DFT results

Q: What does r²SCAN+rVV10 give for a gain peak (mostly the O-H stretch of OH bonded to two Al) in the infrared difference spectrum (after less before, reacting groups only, field normal to the surface, 20 cm-1 line width) of the step O-SiMe3* + TiCl4 → O-TiCl3* + SiMe3Cl (earlier: SiMe3(NMe2) binds at O-H and loses NMe2 as HNMe2) on hydroxyl-terminated α-Al2O3(0001) (15.3 μ-OH/nm²) (lateral cell size 1.4 nm²) (remark: such values missed their lab check in r2SCAN+rVV10; the product may have lower forms)?
A: The harmonic wavenumber is 3834 cm-1.

Task: estimate the HSE06 hybrid DFT result for the Zn(Ti) defect in antiferrodistortive strontium titanium oxide (charge -1, spin 1/2, about C1 symmetry, nucleus: O with 1 Ti at 1.96 Å, 1 Zn at 2.15 Å and 3 Sr at 2.51 to 3.01 Å, with the most spin) (remark: this charge is never the stable one; some of the distortion may be the host's own).
Answer: principal ¹⁷O hyperfine value (smallest in size) 43.2 MHz, principal ¹⁷O hyperfine value (middle in size) 44.1 MHz, principal ¹⁷O hyperfine value (largest in size) -203 MHz and core-polarization part of the isotropic ¹⁷O hyperfine coupling 71.4 MHz

Task: estimate the HSE06 hybrid DFT result for the Re(Ca) defect in fluorite calcium fluoride (remark: spin-orbit coupling matters here, and is left out; less sure for a partly filled d or f shell; a charge may not be stable; the host's gap may be too narrow).
Answer: transition level above valence band (0/-1) 7.41 eV, transition level below conduction band (0/-1) 2.03 eV, transition level above valence band (-1/-2) 7.64 eV, transition level below conduction band (-1/-2) 1.80 eV, transition level above valence band (-3/-4) 9.42 eV and transition level below conduction band (-3/-4) 0.02 eV

Task: estimate the TASK result for a near-interface V_As–F defect at Al2O3 on the cation-terminated In0.5Ga0.5As(001) surface (7.9 Å deep in In0.5Ga0.5As, from interface 1 at its cation-terminated top (001) face bordering Al2O3) (remark: one site in one model; a metastable level in HSE06; the same calculation in HSE06 missed its lab check).
Answer: transition level above valence band of In0.5Ga0.5As (+2/+1) 0.51 eV

Q: What does r²SCAN on HSE06 geometries give for the Ir(Zn) defect in zincite (zinc(II) oxide) (charge 0, spin 3/2, about C3v symmetry, nucleus: Zn with 4 O at 1.97 Å, 3.31 Å from the atom with the most spin, mean of 3 alike) (remark: the isotropic part lacks core polarization)?
A: The isotropic ⁶⁷Zn hyperfine coupling a is -0.24 MHz and the axial ⁶⁷Zn hyperfine coupling b (A∥ = a + 2b) is -0.16 MHz.

Q: What does DD-r²SCAN give for the N(O) defect in polar orthorhombic hafnium dioxide (Pca21, No. 29) (3-coordinate O site, mean O–Hf bond length 2.10 Å, spin-only moments 1 μB (charge +2) and 0 μB (charge +1), charge +1 in a higher-lying local minimum) (remark: such values missed their lab check)?
A: The vertical emission energy if radiative (electron capture at charge +2) is 3.06 eV, the vertical photoionization energy (electron release from charge +1) is 5.63 eV, the vertical emission energy if radiative (hole capture at charge +1) is 1.25 eV and the vertical photoionization energy (hole release from charge +2) is 3.81 eV.

Task: estimate the HSE06 hybrid DFT result for the V(N)-C(B) associate in h-boron nitride (P63/mmc, No. 194) (at the measured lattice, charge -1, spin 1/2, about C1 symmetry, nucleus: N with 2 B at 1.47 to 1.56 Å and 1 C at 1.60 Å, 1.6 Å from the atom with the most spin) (remark: this charge is never the stable one).
Answer: isotropic ¹⁴N hyperfine coupling a -2.85 MHz, axial ¹⁴N hyperfine coupling b (A∥ = a + 2b) 3.18 MHz, quadrupole coupling eQVzz/h of ¹⁴N 3.44 MHz, field-gradient asymmetry η 0.21, net spin on the atom (in its Voronoi cell) 0.044 electrons and net s spin on the atom (in its PAW sphere) -0.001 electrons

Q: What does HSE06 (relaxed in HSE06) give for a water molecule taken up intact or as two OH groups by an amorphous oxide of indium, gallium and zinc in the atomic ratio 2:1:2 (mean over sites at the edges of voids, E_F at the conduction-band minimum, relative to water vapour) (remark: a learned potential made the glass; not checked against measurements, and a related check on crystals missed; without dispersion)?
A: The formation energy (charge 0, as two hydroxyls) is -0.75 eV.

Task: estimate the HSE06 on r²SCAN geometries result for Si3Ge (P-4m2) with Mn on 6.25% of the Ge sites (7.5×10²⁰ cm⁻³) (ordered alloy, periodic array of neutral dopants, at the undoped r2SCAN lattice, no spin-orbit coupling) (remark: not checked against measurements; its carriers are neither clearly free nor bound; the valence band edge is ill-defined).
Answer: theoretical mean energy of the second-lowest majority-spin impurity band in the gap (above the valence band edge) 0.74 eV, theoretical bottom of the second-lowest majority-spin impurity band in the gap (above the valence band edge) 0.49 eV, theoretical top of the second-lowest majority-spin impurity band in the gap (above the valence band edge) 0.88 eV, filling of the second-lowest majority-spin impurity band in the gap 0.0 %, share on Mn of the second-lowest majority-spin impurity band in the gap 21 % and share on Mn's neighbors of the second-lowest majority-spin impurity band in the gap 27 %

Q: What does DFT (PBEsol) give for Sc interface diffusion at the Rh(111) ∥ α-quartz SiO2(0001) CSL interface (O-terminated) (13:4 heterointerface supercell, azimuthal angle 13.9°, misfit strain of -1.5% and -1.5% accommodated in SiO2) (remark: the same calculation in r2SCAN missed its lab check; an idealized interface; metastable, as the host can rebuild around the defect)?
A: The migration barrier of the pair of substitutional Sc and a vacancy on Rh sites (along [-101]) is 2.18 eV, the migration barrier of the pair of substitutional Sc and a vacancy on Rh sites (along [1-21]) is 2.18 eV, the migration barrier of the Sc interstitial or interstitialcy (along [-101]) is 1.58 eV and the migration barrier of the Sc interstitial or interstitialcy (along [1-21]) is 1.58 eV.

Task: estimate the ωB97X-D3(BJ) result for the product complex of the gas-phase ligand exchange PtH(CH3)(cod) + AlH3 → PtH2(cod) + AlH2(CH3) (singlet; cod: 1,5-cyclooctadiene).
Answer: Pt-C distance (bond that the reaction breaks) 3.83 Å, Pt-C Mayer bond order (bond that the reaction breaks) 0.00, Al-H distance (bond that the reaction breaks) 1.82 Å, Al-H Mayer bond order (bond that the reaction breaks) 0.40, Pt-H distance (bond that the reaction forms) 1.75 Å and Pt-H Mayer bond order (bond that the reaction forms) 0.49

Task: estimate the ωB97M-V/C-PCM//B3LYP-D4 result for bond-breaking attack by aqueous HF, with H3O⁺ present, on the Zr–O bond of the Zr-silicate model cluster Zr(OH)3–OSi(OH)3 (reactants plus 3 explicit H2O, preformed etchant complex conc. 1 M, incoming group attaches to the metal first) (remark: this method missed its lab check; includes the metal's uptake of water; the metal may hold too few waters; forms with a further bridge, which can be much lower, were left out).
Answer: Gibbs energy of the second transition state relative to the separated reactants (3 H transfers, 25 °C) -111.3 kJ/mol and Gibbs energy of the third transition state relative to the separated reactants (Zr-O breaks, 25 °C) -86.3 kJ/mol